Simulation summary

Compound & Symmetry & System & Method & Remark & Result \\
\hline
amorphous indium gallium oxide with an atomic In:Ga ratio of 1:5 & - & O atom (bonded to 1 In and 2 Ga; 3.06 Å from the defect) at interstitial H (charge +1; as a hydroxyl; nearest metals Ga at 2.3 Å, Ga at 2.5 Å, Ga at 2.6 Å, Ga at 2.7 Å and Ga at 2.9 Å) & DFT (r2SCAN) & such values missed their lab check; a learned potential made the glass & ¹⁷O C_Q 5.87 MHz; electric-field-gradient (EFG) asymmetry η 0.36 \\
amorphous Ga-Zn oxide (Ga:Zn = 5:1) & - & O atom (neighbours Ga at 1.85 Å (which has 4 O), Ga at 1.90 Å (4 O), Ga at 1.94 Å (3 O); 2.88 Å from the defect) at an O vacancy (charge 0; the missing O was bonded to 2 Ga and 1 Zn; nearest metals Ga at 1.6 Å, Ga at 1.7 Å, Zn at 2.6 Å, Ga at 3.0 Å and Ga at 3.3 Å) & LAK ΔSCF on r2SCAN geometries & not checked against measurements; a learned potential made the glass & O 1s XPS binding energy shift vs. the mean over O atoms in the defect-free film 0.46 eV \\
O/ZrN(100) with 14.3 O atoms nm⁻² adsorbed on the originally clean surface & - & reaction O(g) → O(surface), A = 0.84 nm² per surface cell & r2SCAN+rVV10 & not checked against measurements; a rebuilt layer, which a real surface needn't reach; the slab may be too thin & mean reaction energy between zero coverage and this coverage -6.78 eV \\
InGaZnO$_4$ quenched into the amorphous state at 3 K ps⁻¹ & - & Ga atom (bonded to 5 O; 3.80 Å from the defect) at interstitial H (charge -1; as H on metal; nearest metals In at 1.8 Å, Zn at 2.5 Å, Ga at 2.9 Å, In at 3.1 Å and Ga at 3.1 Å) & DFT (r2SCAN) & not checked against measurements; a learned potential made the glass; usually not the lowest form at this charge; includes a lasting rearrangement of the glass; without the cell's charged background, about 0.2 eV higher per unit of positive charge; with the core hole its sign may differ & Ga 1s binding energy shift in the initial-state approximation, relative to the Ga mean in the pristine film -0.18 eV; initial-state Ga 1s core-level binding energy shift relative to the same atom in the defect-free structure 0.06 eV \\
vapor-phase conversion of Ir(CH$_2$CHCH$_2$)(CO)$_3$ and Zn(C$_2$H$_5$)$_2$ into Ir(C$_2$H$_5$)(CO)$_3$ and Zn(CH$_2$CHCH$_2$)(C$_2$H$_5$) by exchange of ligands & - & - & ωB97M-V//ωB97X-D3(BJ) & not checked against measurements & enthalpy change of the reaction at 298 K 53.0 kJ/mol; free enthalpy of reaction Δ$_r$G at 100 °C and 1 bar 39.4 kJ/mol; free enthalpy of reaction Δ$_r$G at 200 °C and 1 bar 36.2 kJ/mol; free enthalpy of reaction Δ$_r$G at 300 °C and 1 bar 33.1 kJ/mol; free enthalpy of reaction Δ$_r$G at 400 °C and 1 bar 30.2 kJ/mol \\
OH-terminated α-cristobalite SiO$_2$(101) with 4.9 single Si-OH groups per nm² & - & band of the bend of CH bonded to two C and Hf (the 6th highest in wavenumber of 6 such; 6 modes per cell) at the reacting site before the step O-Hf(C5H5)2Cl* + H2O → O-Hf(C5H5)2(OH)* + HCl (earlier: HfCp2Cl2 binds at O-H and loses Cl as HCl), A$_{cell}$ = 1.6 nm² & DFT-PBEsol & not checked against measurements; rough, from few k-points & IR intensity per cell summed over both in-plane directions 390 km/mol \\
interstitial F in a non-crystalline In-Ga-Zn mixed oxide (In:Ga:Zn = 2:2:1 by moles of metal) & - & mean over 4 sites with 3 In around the defect's anion, Fermi level at the conduction band minimum, against ½F2 & hybrid DFT (HSE06) & a learned potential made the glass; not checked against measurements & formation energy in charge state -1 -3.27 eV \\
polar orthorhombic (Pca21) HfO2 with La on 6.25% of the cation sites and Ta on 6.25% of the cation sites & - & (001) film at 0% biaxial strain, one quasi-random Hf28La2Ta2O64 cell, uniform polarization reversal with the polar and spacer layers swapping roles & DFT (LDA) & the same calculation in r2SCAN+rVV10 missed its lab check; real films switch at far lower fields & intrinsic switching field from the maximum slope of the energy path, forward 12.8 MV/cm; homogeneous-switching coercive field from the path's steepest slope, backward 12.8 MV/cm \\
short-circuited CoSi$_2$/o-Hf$_{0.5}$Zr$_{0.5}$O$_2$/CoSi$_2$ heterostructure (polar Pca2_1 phase, Si-terminated electrodes, all layers (001)-oriented) & - & 8 cation planes thick, ordered alloy, fluorite-type CoSi2 strained to fit the film, abrupt single-domain model, polarization counted from cubic fluorite, with 1/2 N added for each outermost cation at its top interface, polarized away from the top interface & RPBE on r2SCAN+rVV10 geometries & not checked against measurements; the electrode is strained by up to 5.1% & out-of-plane electric field E$_{film}$ (negative if opposed to the polarization P) 1.7 MV/cm \\
interstitial O near the SiO$_2$/Si(001) interface & - & 0.4 Å into the Si from interface 1, bonded to 2 Si at charge +2 and to 2 Si at charge -2, E$_F$ at the Si VBM, vs. O$_2$ molecules & hybrid DFT (HSE06) & one site in one model; the defect moves or rebonds away from this site; not checked against measurements & defect formation energy in charge state 0 -3.71 eV \\
borophosphosilicate glass (Si$_{28}$B$_6$P$_4$O$_{75}$, B:P:Si = 3:2:14) & - & reaction P-O + CH3OH → P-OCH3 + H-O of one molecule with one P-O bond, single site picked for low TS energy, d(P–O) = 1.56 Å, attacked P coordination 4 O, leaving O coordination 1 P + 1 Si, ∠P–O–Si = 147° & transition-state theory on r2SCAN+rVV10 & not checked against measurements; the glass is a bond-switching model; the highest of 2 saddles; the H passes by way of another atom; a higher saddle may lie on the way; no tunnelling or back reaction & log10 prefactor (s⁻¹, incl. ZPE term, 25 °C) 13.7; log10 prefactor (s⁻¹, incl. ZPE term, 400 °C) 12.6; log10 prefactor (s⁻¹, incl. ZPE term, 900 °C) 12.2 \\
zinc sulfide & No. 186 & brittle cleavage parallel to the (0001) crystallographic plane, wurtzite, asymmetric cut between planes 2.34 Å apart, Zn outermost on one half, S on the other & PBEsol on rescaled r2SCAN geometries & not checked against measurements & maximum traction under rigid separation (estimated at the r2SCAN peak-traction opening) 16.8 GPa \\